DFT results

HfPt6Sn (P4/mmm) / r2SCAN / mass density: 18.79 g/cm³ / energy relative to competing phases: -1 meV per atom / E_coh per atom: 6.25 eV per atom / density of states at the Fermi level: 0.23 per eV per atom
Al1 B2 Bi1 O6 (P-31c, no. 163) / G0W0 with spin-orbit coupling / calculated electronic band gap: 5.31 eV